Compound & Symmetry & Functional & Result \\
\hline
Cu$_3$VSe$_3$S & R3m & r²SCAN & density 5.011 g/cm³; mean distance to the nearest neighbour 2.282 Å; lattice constant a 7.751 Å; lattice constant c 9.755 Å; mean distance from Se to its 4 nearest neighbours 2.389 Å; mean distance from S to its 4 nearest neighbours 2.253 Å \\
Zr3TiCo2Ge2 & Pm & r²SCAN & density 7.153 g/cm³; mean distance to the nearest neighbour 2.554 Å; lattice constant a 5.313 Å; lattice constant b 3.786 Å; lattice constant c 6.748 Å; β of the conventional cell 90.15 ° \\
MgCdAgInS$_4$ & Cm & r²SCAN & density 4.172 g/cm³; mean distance to the nearest neighbour 2.458 Å; lattice constant a 15.01 Å; lattice constant b 4.098 Å; lattice constant c 7.110 Å; β of the conventional cell 117.4 ° \\
TiCo4Ni4 & I4/mmm & PBEsol & density 8.899 g/cm³; mean distance to the nearest neighbour 2.425 Å; lattice constant a 7.448 Å; lattice constant c 3.487 Å; mean distance from Ni to its 12 nearest neighbours 2.469 Å; mean distance from Co to its 12 nearest neighbours 2.478 Å \\
Y4BiP3S4 & I-42m & r²SCAN & density 5.215 g/cm³; mean distance to the nearest neighbour 2.752 Å; lattice constant a 5.417 Å; lattice constant c 17.05 Å; mean distance from Bi to its 4 nearest neighbours 2.709 Å; mean distance from P to its 4 nearest neighbours 2.709 Å \\
Sc6Pd4CuAg & I4/mmm & r²SCAN & density 6.606 g/cm³; mean distance to the nearest neighbour 2.856 Å; lattice constant a 4.675 Å; lattice constant c 19.94 Å; mean distance from Cu to its 8 nearest neighbours 2.892 Å; mean distance from Ag to its 8 nearest neighbours 2.892 Å \\
Sc$_6$Co$_3$As$_2$P & C2 & r²SCAN & density 5.098 g/cm³; mean distance to the nearest neighbour 2.545 Å; lattice constant a 8.485 Å; lattice constant b 9.856 Å; lattice constant c 5.266 Å; β of the conventional cell 111.9 ° \\
HfZr$_3$S$_8$ & R$\bar{3}$m & HSE06+D3 & density 4.152 g/cm³; mean distance to the nearest neighbour 2.543 Å; lattice constant a 7.304 Å; lattice constant c 18.40 Å; mean distance from Hf to its 6 nearest neighbours 2.535 Å; mean distance from Zr to its 6 nearest neighbours 2.556 Å \\
Mg$_2$Pd$_5$Ag$_5$ & C2/m & r²SCAN & density 9.623 g/cm³; mean distance to the nearest neighbour 2.778 Å; lattice constant a 11.88 Å; lattice constant b 4.065 Å; lattice constant c 8.911 Å; β of the conventional cell 116.0 ° \\
Bi$_8$TeSe$_3$S$_2$ & Pm & r2SCAN+D3(BJ) & density 8.127 g/cm³; mean distance to the nearest neighbour 2.932 Å; lattice constant a 7.362 Å; lattice constant b 4.257 Å; lattice constant c 13.92 Å; β of the conventional cell 100.3 ° \\
Ru$_2$Ni$_6$SiGe$_3$ & Pm & r²SCAN & density 9.153 g/cm³; mean distance to the nearest neighbour 2.333 Å; lattice constant a 5.594 Å; lattice constant b 3.672 Å; lattice constant c 7.068 Å; β of the conventional cell 90.29 ° \\
Al$_2$In$_3$NAs$_3$Sb & Cm & r²SCAN & density 5.255 g/cm³; mean distance to the nearest neighbour 2.336 Å; lattice constant a 21.16 Å; lattice constant b 4.129 Å; lattice constant c 5.688 Å; β of the conventional cell 105.2 ° \\